First-principles data

Task: estimate the r2SCAN meta-GGA result for the (100) surface of ZrCoGe in P4/nmm, #129 (5.7 Å thick layer).
Answer: surface energy per unit area 2.18 J/m²

Task: estimate the DFT (PBEsol) result for the neutral arsenic vacancy (V_As) in BaCa2As2O8 in R-3, #148 (relative to the pure elements, supercell of 26 atoms) (remark: doubtful: the cell, or its vacuum, may be too small for this result).
Answer: E_f 8.38 eV